Relaxed structures from a DFT study of Ru on Si's site at the 90° Shockley partial in Si (Fd-3m)

They can include metastable forms and reference structures, such as a clean host or a free molecule. Learned potentials proposed many of the starting structures, and made any amorphous part.

The defect in the dipole's cell (RuSi575), relaxed in r2SCAN:
576
Lattice="18.8602 -18.9094 0.0129 21.0645 18.9094 -0.0214 0 0 15.3992" pbc="T T T"
Si 19.639 -16.15 0.017
Si 21.827 -15.347 0.018
Si 15.068 -13.002 0.013
Si 21.737 -12.99 0.013
Si 17.29 -12.205 0.015
Si 23.922 -12.161 0.012
Si 10.549 -9.867 0.015
Si 17.26 -9.839 0.011
Si 23.898 -9.819 0.008
Si 19.486 -9.053 0.011
Si 19.517 -6.692 0.011
Si 26.126 -6.698 0
Si 8.26 -5.884 0.009
Si 15.069 -5.897 0.005
Si 21.744 -5.902 0.008
Si 28.337 -5.937 0.023
Si 28.398 -3.599 0.006
Si 15.167 -3.531 0.004
Si 21.85 -3.543 0.01
Si 3.679 -2.758 0.019
Si 17.44 -2.756 0.005
Si 24.085 -2.754 0.001
Si 17.737 -0.406 0.013
Si 1.08 0.396 0.028
Si 19.976 0.399 -0.004
Si 20.258 2.748 0.006
Si 34.009 2.696 0.009
Si 7.339 2.792 0.001
Si 13.743 2.896 0.017
Si 29.328 3.433 0.046
Si 22.508 3.544 0.006
Si 36.219 3.542 0.002
Si 15.952 3.607 0.007
Si 29.36 5.829 0.021
Si 16.014 5.943 0.01
Si 22.617 5.903 0.004
Si 31.608 6.64 -0.002
Si 18.225 6.711 0.003
Si 24.861 6.677 0.006
Si 24.893 9.044 0.002
Si 11.641 9.067 -0.01
Si 18.247 9.057 0.006
Si 13.844 9.831 0.025
Si 20.456 9.849 -0.001
Si 27.129 9.827 0.013
Si 20.422 12.205 -0.004
Si 27.104 12.203 0
Si 16.023 12.932 -0.01
Si 22.631 12.994 -0.006
Si 22.535 15.353 -0.009
Si 18.088 16.128 -0.018
Si 30.617 -2.862 0.147
Si 3.347 -0.398 0.08
Si 7.629 0.429 0.071
Si 13.826 12.171 0.059
Si 13.348 0.614 0.263
Si 31.133 -0.612 0.668
Si 11.134 0.618 1.254
Si 33.337 -0.61 1.661
Si 11.719 -3.425 1.806
Si 10.577 2.869 1.76
Si 16.321 -16.15 1.939
Si 18.522 -15.346 1.942
Si 18.421 -12.989 1.937
Si 25.023 -12.958 1.923
Si 13.895 -12.258 1.936
Si 20.629 -12.197 1.936
Si 13.892 -9.865 1.929
Si 20.597 -9.841 1.932
Si 27.186 -9.817 1.907
Si 16.131 -9.064 1.938
Si 29.405 -9.093 1.927
Si 9.431 -9.043 1.942
Si 22.805 -9.041 1.934
Si 29.402 -6.774 1.932
Si 16.165 -6.687 1.94
Si 22.833 -6.69 1.932
Si 9.435 -6.638 1.93
Si 18.412 -5.907 1.937
Si 25.048 -5.909 1.925
Si 11.687 -5.825 1.869
Si 25.149 -3.557 1.922
Si 4.833 -3.536 1.947
Si 18.517 -3.543 1.94
Si 33.75 -2.899 1.932
Si 20.768 -2.751 1.931
Si 27.373 -2.788 1.945
Si 14.056 -2.701 1.908
Si 21.044 -0.399 1.914
Si 27.612 -0.429 1.883
Si 23.316 0.39 1.865
Si 37.705 0.398 1.911
Si 23.619 2.74 1.919
Si 4.074 2.761 1.933
Si 16.965 2.757 1.937
Si 32.731 3.382 1.928
Si 19.192 3.547 1.934
Si 25.913 3.49 1.915
Si 6.225 3.609 1.905
Si 12.711 3.732 1.921
Si 32.719 5.798 1.919
Si 19.296 5.902 1.929
Si 25.988 5.867 1.92
Si 12.733 6.04 1.93
Si 14.947 6.743 1.934
Si 21.521 6.698 1.928
Si 8.341 6.77 1.862
Si 28.267 9.028 1.937
Si 14.952 9.071 1.946
Si 21.555 9.057 1.926
Si 17.152 9.847 1.931
Si 23.781 9.845 1.925
Si 17.117 12.189 1.929
Si 23.756 12.21 1.923
Si 19.309 12.987 1.923
Si 25.98 13.007 1.925
Si 19.202 15.337 1.909
Si 21.39 16.141 1.912
Si 21.078 18.5 1.924
Si 31.593 -6.007 2.022
Si 7.057 -2.706 1.956
Si 14.529 -0.372 2.009
Si 4.478 0.414 2
Si 16.747 0.403 1.961
Si 30.382 2.647 2.03
Si 28.249 6.629 1.959
Si 31.577 -3.684 2.1
Si 6.791 -0.339 2.107
Si 29.805 0.342 2.325
Si 11.233 -0.341 3.462
Si 34.25 0.332 3.676
Si 9.467 3.685 3.695
Si 26.088 -9.068 3.839
Si 12.776 -9.034 3.846
Si 26.091 -6.741 3.849
Si 12.792 -6.633 3.824
Si 21.851 -3.549 3.85
Si 24.08 -2.759 3.844
Si 10.658 -2.648 3.753
Si 24.294 -0.405 3.825
Si 36.563 -0.42 3.784
Si 1.102 0.403 3.844
Si 26.512 0.367 3.775
Si 33.984 2.699 3.826
Si 13.684 2.784 3.828
Si 22.523 3.541 3.845
Si 36.208 3.529 3.833
Si 22.628 5.905 3.847
Si 9.449 6.01 3.764
Si 24.876 6.682 3.843
Si 24.911 9.059 3.845
Si 20.413 12.194 3.847
Si 27.147 12.251 3.846
Si 22.621 12.984 3.845
Si 22.516 15.34 3.837
Si 18.107 16.143 3.838
Si 19.645 -16.147 3.867
Si 21.831 -15.342 3.869
Si 15.063 -13.014 3.856
Si 21.733 -12.991 3.862
Si 17.287 -12.215 3.86
Si 23.925 -12.193 3.857
Si 10.547 -9.873 3.862
Si 23.889 -9.85 3.855
Si 17.262 -9.85 3.858
Si 19.486 -9.06 3.857
Si 19.519 -6.7 3.856
Si 28.307 -6.04 3.853
Si 15.053 -5.87 3.863
Si 21.743 -5.904 3.855
Si 8.322 -5.805 3.863
Si 28.332 -3.733 3.859
Si 34.816 -3.613 3.882
Si 15.127 -3.493 3.869
Si 8.309 -3.389 3.854
Si 3.653 -2.767 3.862
Si 17.421 -2.742 3.867
Si 3.334 -0.406 3.869
Si 17.723 -0.392 3.922
Si 13.43 0.426 3.901
Si 19.995 0.397 3.873
Si 20.271 2.749 3.855
Si 26.984 2.696 3.875
Si 7.294 2.894 3.856
Si 15.9 3.555 3.857
Si 29.355 5.821 3.914
Si 15.991 5.908 3.859
Si 31.607 6.632 3.853
Si 18.207 6.689 3.853
Si 11.641 6.775 3.853
Si 18.237 9.038 3.851
Si 11.637 9.094 3.859
Si 13.855 9.818 3.879
Si 20.445 9.838 3.851
Si 27.151 9.858 3.854
Si 13.838 12.14 3.911
Si 16.017 12.955 3.863
Si 30.463 -2.871 4.035
Si 29.321 3.423 3.979
Si 7.702 0.603 4.123
Si 29.907 -0.619 4.532
Si 9.906 0.608 5.124
Si 27.693 -0.615 5.523
Si 10.444 2.852 5.628
Si 11.709 -3.435 5.739
Si 33.412 -0.432 5.713
Si 37.696 0.393 5.702
Si 8.355 6.75 5.714
Si 21.102 18.509 5.741
Si 16.298 -16.157 5.784
Si 18.506 -15.358 5.79
Si 18.412 -12.998 5.788
Si 25.022 -12.943 5.796
Si 13.94 -12.209 5.782
Si 20.62 -12.207 5.788
Si 20.586 -9.852 5.785
Si 13.915 -9.833 5.769
Si 27.193 -9.827 5.76
Si 22.794 -9.059 5.779
Si 29.398 -9.064 5.795
Si 9.43 -9.049 5.788
Si 16.15 -9.049 5.78
Si 16.179 -6.681 5.777
Si 22.815 -6.713 5.781
Si 29.395 -6.742 5.803
Si 9.434 -6.647 5.785
Si 31.6 -6.003 5.845
Si 18.424 -5.905 5.78
Si 25.025 -5.943 5.775
Si 11.681 -5.833 5.763
Si 4.817 -3.552 5.778
Si 25.089 -3.608 5.777
Si 18.533 -3.546 5.778
Si 27.299 -2.898 5.766
Si 20.784 -2.75 5.778
Si 33.703 -2.795 5.784
Si 7.026 -2.709 5.77
Si 14.017 -2.695 5.818
Si 21.064 -0.401 5.791
Si 4.317 0.408 5.821
Si 16.588 0.409 5.846
Si 23.303 0.403 5.773
Si 4.078 2.773 5.782
Si 16.953 2.752 5.785
Si 23.599 2.753 5.78
Si 19.188 3.54 5.777
Si 25.874 3.526 5.779
Si 32.857 3.505 5.784
Si 6.234 3.631 5.8
Si 12.657 3.585 5.754
Si 12.702 5.93 5.763
Si 19.294 5.899 5.777
Si 25.973 5.893 5.779
Si 32.783 5.879 5.773
Si 14.915 6.696 5.785
Si 21.522 6.689 5.773
Si 28.229 6.663 5.81
Si 14.937 9.035 5.8
Si 21.555 9.049 5.773
Si 28.258 9.049 5.787
Si 17.144 9.816 5.777
Si 23.781 9.833 5.771
Si 17.12 12.158 5.773
Si 23.751 12.198 5.767
Si 19.306 12.986 5.77
Si 25.972 12.993 5.769
Si 19.217 15.343 5.764
Si 21.404 16.145 5.765
Si 31.581 -3.682 5.905
Si 6.526 -0.374 5.883
Si 14.265 -0.333 5.947
Si 30.633 2.678 5.887
Si 31.228 0.37 6.176
Si 9.813 -0.372 7.309
Si 26.777 0.332 7.54
Si 10.408 -2.681 7.596
Si 24.453 -0.41 7.641
Si 34.517 0.368 7.6
Si 9.463 3.677 7.587
Si 9.44 6 7.641
Si 19.639 -16.15 7.717
Si 21.827 -15.347 7.718
Si 15.071 -12.998 7.712
Si 21.737 -12.99 7.713
Si 17.292 -12.203 7.715
Si 23.922 -12.16 7.712
Si 10.549 -9.867 7.715
Si 17.261 -9.838 7.711
Si 23.898 -9.818 7.708
Si 12.785 -9.055 7.696
Si 19.487 -9.052 7.71
Si 26.105 -9.036 7.685
Si 12.814 -6.669 7.674
Si 19.517 -6.691 7.71
Si 26.126 -6.696 7.7
Si 8.26 -5.884 7.709
Si 15.069 -5.897 7.704
Si 21.745 -5.901 7.707
Si 28.339 -5.932 7.724
Si 28.386 -3.587 7.73
Si 34.81 -3.635 7.682
Si 8.184 -3.51 7.698
Si 15.168 -3.53 7.703
Si 21.853 -3.542 7.708
Si 3.68 -2.757 7.719
Si 17.442 -2.756 7.704
Si 24.089 -2.752 7.7
Si 17.738 -0.406 7.713
Si 36.726 -0.413 7.661
Si 1.081 0.396 7.728
Si 19.977 0.399 7.695
Si 20.259 2.749 7.706
Si 27.024 2.693 7.666
Si 34.015 2.703 7.712
Si 7.338 2.791 7.701
Si 13.743 2.896 7.716
Si 29.332 3.428 7.746
Si 22.509 3.545 7.705
Si 36.224 3.547 7.702
Si 15.952 3.607 7.708
Si 29.362 5.827 7.722
Si 16.014 5.943 7.711
Si 22.617 5.903 7.703
Si 31.609 6.641 7.698
Si 11.645 6.741 7.683
Si 18.225 6.711 7.703
Si 24.862 6.677 7.706
Si 24.893 9.045 7.702
Si 11.642 9.063 7.691
Si 18.248 9.056 7.705
Si 13.849 9.823 7.725
Si 20.456 9.848 7.698
Si 27.128 9.828 7.713
Si 20.423 12.204 7.694
Si 27.103 12.204 7.7
Si 16.021 12.94 7.69
Si 22.632 12.994 7.694
Si 22.537 15.353 7.691
Si 18.106 16.132 7.686
Si 3.347 -0.398 7.78
Si 7.628 0.428 7.771
Si 13.828 12.155 7.756
Si 30.599 -2.857 7.865
Si 13.348 0.614 7.963
Si 31.135 -0.613 8.36
Si 11.134 0.618 8.954
Si 33.339 -0.611 9.356
Si 11.719 -3.425 9.505
Si 10.577 2.869 9.46
Si 16.322 -16.148 9.64
Si 18.523 -15.345 9.642
Si 18.422 -12.989 9.637
Si 25.023 -12.958 9.622
Si 13.896 -12.259 9.636
Si 20.629 -12.197 9.636
Si 13.892 -9.865 9.628
Si 20.597 -9.841 9.632
Si 27.186 -9.818 9.606
Si 16.132 -9.064 9.638
Si 29.403 -9.094 9.626
Si 9.431 -9.043 9.641
Si 22.805 -9.04 9.634
Si 29.4 -6.775 9.633
Si 16.165 -6.687 9.64
Si 22.833 -6.69 9.632
Si 9.435 -6.638 9.629
Si 18.412 -5.907 9.636
Si 25.048 -5.907 9.625
Si 11.687 -5.825 9.569
Si 25.14 -3.556 9.629
Si 4.833 -3.535 9.648
Si 18.517 -3.543 9.64
Si 33.748 -2.901 9.624
Si 20.768 -2.751 9.629
Si 14.056 -2.701 9.607
Si 21.045 -0.399 9.614
Si 27.611 -0.428 9.586
Si 23.318 0.391 9.565
Si 37.708 0.4 9.613
Si 23.619 2.74 9.618
Si 4.074 2.761 9.633
Si 16.965 2.757 9.637
Si 32.731 3.38 9.628
Si 19.192 3.547 9.633
Si 25.913 3.49 9.615
Si 6.225 3.609 9.605
Si 12.711 3.732 9.621
Si 32.719 5.797 9.62
Si 19.296 5.902 9.629
Si 25.988 5.867 9.62
Si 12.733 6.039 9.631
Si 14.948 6.742 9.637
Si 21.521 6.698 9.628
Si 8.341 6.769 9.562
Si 28.267 9.029 9.636
Si 14.953 9.071 9.649
Si 21.555 9.057 9.626
Si 17.153 9.847 9.629
Si 23.781 9.845 9.625
Si 17.12 12.189 9.627
Si 23.756 12.21 9.622
Si 19.311 12.987 9.62
Si 25.98 13.008 9.626
Si 19.211 15.336 9.611
Si 21.396 16.142 9.614
Si 21.08 18.501 9.624
Si 31.594 -6.018 9.717
Si 27.357 -2.781 9.654
Si 7.057 -2.706 9.656
Si 14.528 -0.372 9.709
Si 4.478 0.414 9.7
Si 16.746 0.402 9.661
Si 30.384 2.639 9.733
Si 28.249 6.629 9.658
Si 31.581 -3.7 9.797
Si 6.791 -0.339 9.807
Si 29.81 0.327 10.028
Si 11.232 -0.341 11.162
Si 34.245 0.326 11.375
Si 9.467 3.686 11.395
Si 26.089 -9.067 11.539
Si 12.776 -9.034 11.545
Si 26.092 -6.739 11.548
Si 12.792 -6.634 11.524
Si 24.072 -2.758 11.548
Si 10.658 -2.649 11.453
Si 24.293 -0.405 11.525
Si 36.562 -0.421 11.481
Si 1.102 0.404 11.544
Si 26.512 0.367 11.479
Si 33.981 2.695 11.527
Si 13.684 2.784 11.528
Si 22.522 3.541 11.544
Si 36.206 3.526 11.534
Si 22.628 5.905 11.547
Si 9.45 6.011 11.464
Si 24.875 6.683 11.543
Si 24.91 9.059 11.544
Si 20.415 12.194 11.546
Si 27.147 12.251 11.546
Si 22.621 12.984 11.545
Si 22.517 15.341 11.54
Si 18.108 16.143 11.536
Si 19.645 -16.147 11.567
Si 21.831 -15.342 11.569
Si 15.062 -13.016 11.556
Si 21.733 -12.991 11.562
Si 17.285 -12.216 11.56
Si 23.925 -12.193 11.557
Si 10.547 -9.873 11.561
Si 17.261 -9.851 11.557
Si 23.89 -9.849 11.555
Si 19.486 -9.061 11.557
Si 19.519 -6.701 11.556
Si 28.307 -6.037 11.553
Si 15.053 -5.871 11.563
Si 21.743 -5.905 11.555
Si 8.323 -5.805 11.563
Si 28.332 -3.73 11.564
Si 34.816 -3.62 11.569
Si 15.126 -3.494 11.569
Si 21.846 -3.55 11.551
Si 8.31 -3.389 11.553
Si 3.654 -2.767 11.564
Si 17.42 -2.743 11.566
Si 3.334 -0.406 11.569
Si 17.722 -0.393 11.621
Si 13.429 0.426 11.601
Si 19.994 0.397 11.572
Si 20.271 2.749 11.555
Si 26.984 2.697 11.576
Si 7.294 2.894 11.556
Si 15.9 3.555 11.558
Si 29.355 5.821 11.612
Si 15.991 5.907 11.56
Si 31.607 6.632 11.553
Si 18.207 6.688 11.553
Si 11.642 6.777 11.552
Si 18.237 9.038 11.55
Si 11.638 9.098 11.559
Si 13.853 9.823 11.583
Si 20.445 9.838 11.551
Si 27.15 9.859 11.553
Si 13.84 12.152 11.612
Si 16.022 12.952 11.56
Si 29.32 3.423 11.676
Si 30.482 -2.892 11.752
Si 7.702 0.604 11.823
Si 29.906 -0.631 12.246
Si 9.906 0.608 12.824
Si 27.69 -0.617 13.229
Si 10.444 2.853 13.327
Si 11.709 -3.436 13.438
Si 33.397 -0.443 13.406
Si 37.693 0.39 13.402
Si 8.358 6.753 13.414
Si 21.1 18.509 13.44
Si 16.296 -16.159 13.484
Si 18.504 -15.359 13.49
Si 18.41 -12.999 13.488
Si 25.023 -12.941 13.495
Si 13.938 -12.212 13.482
Si 20.619 -12.208 13.487
Si 20.585 -9.852 13.485
Si 13.913 -9.835 13.469
Si 27.196 -9.822 13.459
Si 16.148 -9.05 13.48
Si 22.794 -9.06 13.479
Si 29.403 -9.056 13.492
Si 9.429 -9.05 13.488
Si 16.178 -6.683 13.477
Si 22.815 -6.713 13.481
Si 29.401 -6.726 13.5
Si 9.434 -6.648 13.485
Si 31.603 -5.954 13.546
Si 18.423 -5.906 13.48
Si 25.026 -5.943 13.475
Si 11.68 -5.833 13.462
Si 4.818 -3.552 13.479
Si 25.085 -3.608 13.477
Si 18.53 -3.548 13.479
Si 27.293 -2.899 13.465
Si 20.78 -2.751 13.479
Si 33.674 -2.814 13.47
Si 7.027 -2.709 13.47
Si 14.017 -2.696 13.517
Si 21.062 -0.401 13.491
Si 4.317 0.409 13.521
Si 16.587 0.408 13.545
Si 23.3 0.403 13.473
Si 4.078 2.774 13.482
Si 16.953 2.751 13.485
Si 23.598 2.753 13.48
Si 19.188 3.54 13.476
Si 25.872 3.527 13.48
Si 32.851 3.501 13.483
Si 6.235 3.632 13.5
Si 12.657 3.586 13.454
Si 12.702 5.931 13.462
Si 19.294 5.899 13.477
Si 25.972 5.893 13.478
Si 32.781 5.876 13.473
Si 14.913 6.699 13.485
Si 21.522 6.689 13.473
Si 28.228 6.663 13.508
Si 14.935 9.04 13.501
Si 21.555 9.049 13.473
Si 28.258 9.048 13.485
Si 17.144 9.816 13.477
Si 23.781 9.833 13.471
Si 17.122 12.156 13.471
Si 23.752 12.198 13.467
Si 19.306 12.985 13.47
Si 25.973 12.993 13.469
Si 19.211 15.342 13.465
Si 21.399 16.145 13.466
Ru 31.581 -3.661 13.601
Si 6.526 -0.374 13.583
Si 14.265 -0.334 13.646
Si 30.624 2.676 13.586
Si 31.223 0.373 13.879
Si 9.813 -0.373 15.009
Si 26.771 0.33 15.24
Si 10.408 -2.681 15.296
Si 24.448 -0.411 15.341
Si 34.51 0.357 15.293
Si 9.463 3.677 15.287
Si 9.441 6.001 15.341
Si 12.784 -9.055 15.396
Si 26.105 -9.037 15.385
Si 12.813 -6.669 15.374
Si 34.784 -3.65 15.383
Si 8.185 -3.511 15.397
Si 36.721 -0.417 15.359
Si 27.021 2.692 15.366
Si 11.644 6.744 15.382
